First-principles data

* stishovite (SiO₂), under an applied pressure of 4 GPa: non-SCC DFTB (tight binding) enthalpy relative to the P63/mmc phase -78.60 meV/atom
* TaNbO5 [P2/m], +2.25% biaxial strain in the (001) plane, other dimensions held: GGA-PBE average nearest-neighbor distance 1.867 Å, min. O–1NN distance 1.809 Å, longest center-to-vertex distance in the O coordination polyhedron 1.946 Å
* TaNb₂WC₂ [P3m1, no. 156], ε_biax = -3% in the (0001) plane: GGA-PBE mean density of states in a window of roughly ±0.4 eV centred on EF 0.391 states/eV per atom, energy relative to the unstrained structure 42.12 meV/atom, average in-plane normal stress (+ tensile, − compressive) -16.98 GPa
* Cd₂MgZnSe₄ [P222₁, no. 17]: PBE+D3 average volume per atom 26.7 A^3/atom
* Sc₂V₂CoCu [P4/mmm, no. 123]: GGA-PBEsol average volume per atom 14.8 A^3/atom
* fluorite-type Al₂Cu: r²SCAN mean density of states in a window of roughly ±0.2 eV centred on EF 0.268 states/eV per atom, Fermi velocity averaged over the Fermi surface 11.87 10⁵ m/s
* ScInN₂ [Pmn2₁, no. 31], uniaxially strained by +1.6% along [001]: LDA average volume per atom 14.5 A^3/atom
* SnO [Cmce, no. 64]: r²SCAN (remark: doubtful: it includes the strain energy of another functional's geometry) heat of formation -1.20 eV/atom [experiment: SnO (P4/nmm): formation enthalpy = -68.4 kcal/mol (single crystal, 298 K)]